Simulation summary

Within DFT (LDA), LiPd3Pt6 [Pm] (remark: doubtful: it includes the strain energy of another functional's geometry) is found to have an alloy formation enthalpy from the R-3m parent compounds Pt3Pd2 and Pt3Li2 of -23.76 meV per atom.